Simulation summary

Formula & System & Method & Remark & Fermi contact term for ⁶⁹Ga [MHz] & b(⁶⁹Ga) (axial hf term, A∥ = a + 2b) [MHz] \\
\hline
wurtzite GaN & Ca-vacancy pair (Ca_Ga–V_N), charge +1, spin 1/2, about Cs symmetry, nucleus: Ga with 3 N at 1.88 to 1.90 Å, with the most spin, mean of 2 alike & DD-PBE0 on HSE06 geometries & the isotropic part lacks core polarization & 108 & 34.7 \\
monoclinic Ga₂O₃ & Li-Zr pair (Li_Ga–Zr_Ga), charge 0, spin 1/2, on the Ga site with 4 O at a mean 1.84 Å and the Ga site with 6 O at a mean 2.00 Å, about C1 symmetry, nucleus: Ga with 6 O at 1.92 to 2.07 Å, 2.0 Å from the atom with the most spin & PBEsol on HSE06 geometries & the isotropic part lacks core polarization & -56.4 & -0.43 \\